## m-hafnium dioxide, defect pair of a substitutional Nb impurity at the Hf site and a substitutional C impurity at the O site, charge +2, spin 1/2, on the O site with 3 Hf at a mean 2.08 Å, about C1 symmetry, nucleus: Hf with 7 O at 2.04 to 2.29 Å, 3.06 Å from the atom with the most spin
r2SCAN on HSE06 geometries results
N↑ − N↓ in the atom's Voronoi cell: 0.006 electrons